Crystal & System & Functional & Remark & Ir 4f7/2 BE (vs. EF, one-point calibration to experiment) [eV] & Ir 4f7/2 relative binding energy (substrate line set to zero) [eV] \\
\hline
Ir(111) with one fcc-bound O atom per four top-layer Ir atoms (2×2 periodicity) & surface Ir atom (bonded to 9 Ir, and to Cl of the adsorbate; 1.2 Å below the adsorbate-free surface's top heavy atom) beside intact adsorbed SiMeCl3, adsorption density 0.98 nm⁻² & PBEsol ΔSCF on r2SCAN+rVV10 geometries & its lab check passed, but had no case like this; at best metastable, as a reacted form is lower & 60.29 & -0.51 \\